Computed values

transition state of the gas-phase protolysis WHCp2Cl + HCl → WCp2Cl2 + H2, reaction path with 2S+1 = 1 / ωB97X-D3(BJ) / H-H distance (forming bond) 0.78 Å / H-H Mayer bond order (forming bond) 0.79